Simulation summary

PBEsol+DMFT at 600 K predicts that double perovskite Ca2MnWO6 has a magnetic-ion character at the poorer band edge in DMFT, set to 0 if gapless or if a wide band determines the gap of 1 % and a mean long-time local moment on manganese in dynamical mean-field theory of 4.8 μ_B. PBEsol+DMFT at 600 K with no U on the anions predicts that Ba2 Co1 In1 O5 [Imma, No. 74] (double counting: following, kelvin: 600) has a magnetic-ion character at the poorer band edge in DMFT, set to 0 if gapless or if a wide band determines the gap of 71 %. PBEsol+DMFT at 600 K with a fixed double counting gives Mn1 Pd2 Sn1 [Fm-3m, No. 225] (double counting: fixed, kelvin: 600) a magnetic-ion character at the poorer band edge in DMFT, set to 0 if gapless or if a wide band determines the gap of 0.0 %. PBEsol+DMFT at 600 K with a fixed double counting predicts that half-Heusler VNiSb (double counting: fixed, kelvin: 600) has a magnetic-ion character at the poorer band edge in DMFT, set to 0 if gapless or if a wide band determines the gap of 0.0 %. PBEsol+DMFT at 1200 K with a fixed double counting predicts that B2 Co1 Fe5 [C2/m, No. 12] (double counting: fixed, kelvin: 1200) has a magnetic-ion character at the poorer band edge in DMFT, set to 0 if gapless or if a wide band determines the gap of 0.0 %. PBEsol+DMFT at 600 K gives LiVCl3 [P6322] (double counting: following, kelvin: 600) a magnetic-ion character at the poorer band edge in DMFT, set to 0 if gapless or if a wide band determines the gap of 88 %. PBEsol+DMFT at 600 K gives Fe1 Li3 O4 [P2/c, No. 13] (double counting: following, kelvin: 600) a magnetic-ion character at the poorer band edge in DMFT, set to 0 if gapless or if a wide band determines the gap of 28 %. PBEsol+DMFT at 600 K gives Cu1 Hg1 O2 [I4_1/a, No. 88] (double counting: following, kelvin: 600) a magnetic-ion character at the poorer band edge in DMFT, set to 0 if gapless or if a wide band determines the gap of 0.0 %. PBEsol+DMFT at 600 K with a fixed double counting gives Co9 Cu2 Ni6 Y2 [R-3m, No. 166] (double counting: fixed, kelvin: 600) a magnetic-ion character at the poorer band edge in DMFT, set to 0 if gapless or if a wide band determines the gap of 0.0 %. PBEsol+DMFT at 600 K with J = 1.1 eV and a fixed double counting gives CaCu5-type LaCo5 (j: 1.1, double counting: fixed, kelvin: 600) a magnetic-ion character at the poorer band edge in DMFT, set to 0 if gapless or if a wide band determines the gap of 0.0 %. PBEsol+DMFT at 600 K predicts that Mn1 Nb1 O4 [P-1, No. 2] (double counting: following, kelvin: 600) has a magnetic-ion character at the poorer band edge in DMFT, set to 0 if gapless or if a wide band determines the gap of 55 %. PBEsol+DMFT at 600 K with a fixed double counting predicts that Be3 Fe1 [P3m1, No. 156] (double counting: fixed, kelvin: 600) has a magnetic-ion character at the poorer band edge in DMFT, set to 0 if gapless or if a wide band determines the gap of 0.0 %. PBEsol+DMFT at 600 K predicts that Bi1 Co1 O3 [Pnma, No. 62] has a magnetic-ion character at the poorer band edge in DMFT, set to 0 if gapless or if a wide band determines the gap of 63 % and a mean long-time local moment on cobalt in dynamical mean-field theory of 3.7 μ_B. PBEsol+DMFT at 600 K with a fixed double counting predicts that B3 Fe10 [C2/c, No. 15] (double counting: fixed, kelvin: 600) has a magnetic-ion character at the poorer band edge in DMFT, set to 0 if gapless or if a wide band determines the gap of 0.0 %. PBEsol+DMFT at 600 K with a fixed double counting gives Fe2Co6H [I4/mmm] (double counting: fixed, kelvin: 600) a magnetic-ion character at the poorer band edge in DMFT, set to 0 if gapless or if a wide band determines the gap of 0.0 %. PBEsol+DMFT at 600 K predicts that Ba2 Mo1 O4 [I4/mmm, No. 139] has a magnetic-ion character at the poorer band edge in DMFT, set to 0 if gapless or if a wide band determines the gap of 0.0 %.